Simulation summary

According to DFT-PBEsol, SrMg2CO in P3m1 has a heat of formation of -0.75 eV per atom.

According to rVV10, W2SeTe3 in P3m1 has a heat of formation of -0.07 eV per atom.